DFT results

| Crystal | Space group | System | Method | Remark | Result |
|---|---|---|---|---|---|
| potassium indium bromide K3InBr4 | I4/mmm, no. 139 | - | r²SCAN+SOC | - | electron effective mass m* 0.43 m_0 |
| dreyerite (BiO4V) | - | under uniaxial strain of +1.6% in the [100] direction, other dimensions fixed | r2SCAN meta-GGA | - | minimum optical phonon frequency ω_min at the Γ point (imaginary modes negative) 36.10 cm-1 |
| SrPdZnGa2 | I-4m2 | - | r²SCAN+SOC | - | average volume per atom 20.2 A^3/atom |
| Cl2Xe | I4/mmm, no. 139 | - | SevenNet-0+D3(BJ) (machine-learned potential) | doubtful: it relaxed to a cell whose proportions differ from the given one's by over 8% | minimum optical phonon frequency ω_min at the Γ point (imaginary modes negative) 66.84 cm-1 |
| MgSc2Au | P4/mmm | - | HSE06 hybrid DFT | - | elastic stiffness c13 49.04 GPa; elastic stiffness c33 90.61 GPa; elastic stiffness c44 57.78 GPa; ν_VRH 0.234; longitudinal sound speed in the polycrystalline material 4.670 km/s; aggregate shear-wave velocity VS 2.752 km/s |
| K2Mg2AsP | P21/m | 2 + 2 superlattice | GGA-PBEsol | - | static εr 11.6 |
| B2C2Mg | Pnnm, no. 58 | - | HSE06 hybrid DFT | - | theoretical band gap 2.25 eV |
| Nb5TaSn2 | P-4m2 | - | HISS+SOC | - | electronic density of states near the Fermi level (within about 0.2 eV) 0.786 states/eV per atom |
| CsCl-type AlPd | - | sheared by +1.12% between the [110] and [001] axes | SCAN | - | electronic density of states near the Fermi level (within about 0.2 eV) 0.298 states/eV per atom; mean magnitude of the group velocity on the Fermi surface 10.91 10⁵ m/s; strain energy 0.505 meV atom⁻¹; tangential stress 1.076 GPa |
| Ru4GeSi3 | R3 | - | GGA-PBEsol | - | minimum optical phonon frequency ω_min at the Γ point (imaginary modes negative) 149.8 cm-1; directionally averaged lattice thermal conductivity κL at room temperature 11.45 W/m-K; κL perpendicular to c at room temperature 11.11 W/m-K; c-axis phonon thermal conductivity κph at room temperature 12.14 W/m-K; isotropic average of the lattice thermal conductivity tensor at room temperature in the absence of isotopic disorder 11.81 W/m-K |
| Al3P2As | P3m1 | - | DFT-LDA | - | formation energy from the elements -0.56 eV/atom |
| Nb5As2P3 | P-6m2 | - | N12 | - | electronic density of states near the Fermi level (within about 0.2 eV) 0.204 states/eV per atom |